DFT results

Task: estimate the harmonic transition-state theory on RPBE//rev-vdW-DF2 result for the reaction Ru(C6H6)(chd)* → Ru(cyclo[CCHCHCHCHCH])(chd)* + H* on Ru(10-15) precovered with 1.2 chd per nm² (1.69 nm² cell, chd: 1,3-cyclohexadiene) (remark: may be too fast, as any rise to the separated fragments isn't counted).
Answer: log10 of the probability of reaction per impinging gas molecule at 300 °C, provided the layer does not block it -11.1

Task: estimate the harmonic transition-state theory on rev-vdW-DF2 result for the reaction BH3* → BH2* + H* on Mo(110) precovered with 6.2 I per nm² (1.12 nm² cell) (remark: this method missed its lab check on clean surfaces' barriers; any barrier to entering the layer is left out).
Answer: log10 of the probability of reaction per impinging gas molecule at 300 °C, provided the layer does not block it 0.0

Task: estimate the harmonic transition-state theory on RPBE//rev-vdW-DF2 result for the reaction chd* → cyclo[CH2CHCHCHCHCH]* + H* on Ir(111) precovered with 5.8 CO per nm² (1.03 nm² cell, chd: 1,3-cyclohexadiene) (remark: the layer rearranges into a higher form than its reference, and a lower one may exist; any barrier to entering the layer is left out; may be too fast, as any rise to the separated fragments isn't counted).
Answer: log10 of the probability of reaction per impinging gas molecule at 300 °C, provided the layer does not block it -17.1

Q: What does harmonic transition-state theory on rev-vdW-DF2 give for the reaction Rh(acac)(cod)* → Rh(cyclo[CH2CH2CHCHCH2CHCHCH])(acac)* + H* on Rh(111) precovered with 23.5 B per nm² (1.57 nm² cell, acac: acetylacetonate, cod: 1,5-cyclooctadiene) (remark: this method missed its lab check on clean surfaces' barriers; the layer has a lower arrangement that the search missed; the surface itself rearranges; the search may have missed a lower arrangement of the layer; may be too fast, as any rise to the separated fragments isn't counted)?
A: The base-10 logarithm of the reactive sticking coefficient at 300 °C is 0.0.